Calculated properties

Within PET-OMAD-S (machine-learned potential), PbCdSnSe₃ (P3m1) is found to have a lowest q = 0 optical phonon frequency ν_opt (minus sign if imaginary) of 51.63 cm-1.
Within PET-OMat-S (machine-learned potential), V2ReAl (P42/mmc) is found to have a lowest q = 0 optical phonon frequency ν_opt (minus sign if imaginary) of 124.2 cm-1.